## stannite silver zinc tin sulfide, (100)-plane biaxial strain: +2.4%, cell clamped out of plane
PET-OMAD-S (machine-learned potential) results
elastic strain energy: 10.34 meV atom⁻¹
average in-plane normal stress (+ tensile, − compressive): 2.929 GPa

## CSi$_{5}$ in P3m1
PBEsol results
calculated density: 2.546 g/cm3
mean nearest-neighbour distance: 2.125 Å
cell length a: 3.571 Å
lattice parameter c: 9.004 Å
average distance from the C site to its 4 nearest neighbors: 2.076 Å